{"compound": "orthorhombic Sc3NiC4(001) surface", "space_group": "Immm", "system": "terminated by Sc over 2 C", "method": "r2SCAN", "specific surface energy [J/m²]": 1.93}
{"compound": "orthorhombic Cu2GeS3", "space_group": "Imm2", "system": "Cu vacancy diffusion, path: the easiest", "method": "r²SCAN on a learned potential's paths", "migration barrier Em [eV]": 0.82}
{"compound": "monoclinic V2Se9", "space_group": "C2/c", "method": "r²SCAN+rVV10", "energy above the hull (EAH) [meV atom⁻¹]": 0.0, "E_coh per atom [eV atom⁻¹]": 3.58, "theoretical density [g/cm³]": 4.98}
{"compound": "double perovskite Ba2TmNbO6", "system": "Eu on the Tm site (Eu_Tm), at the chemical potential limit most favorable to the defect", "method": "r²SCAN with HSE06 band edges", "defect formation energy with EF halfway between the VBM and CBM [eV]": 0.13}
{"compound": "2H-MoS2", "system": "vacancy–Cl defect pair (V_S–Cl_S)", "method": "HSE06", "remark": "shallow levels aren't counted", "lowest stable net charge [e]": -1}
{"compound": "wurtzite ZnO", "space_group": "P63mc", "system": "N–Li defect pair (N_O–Li_Zn)", "method": "HSE06", "remark": "the host may rearrange around Li_Zn–N_O(+4); shallow levels aren't counted", "most positive stable charge state [e]": 4}
{"compound": "tetragonal Y3C4", "space_group": "P4/mnc", "system": "C–Y antisite pair, charge: 0", "method": "r2SCAN", "remark": "ends as another defect, in which an exchanged atom lies far from the site that it was given", "antisite pair formation energy (nearby sites) [eV]": 4.44}
{"compound": "tetragonal SrV4O9(001) surface", "space_group": "P4/n", "system": "terminated by Sr over 4 O and 4 V, from the bulk band edges", "method": "HSE06", "ionization energy [eV]": 4.71}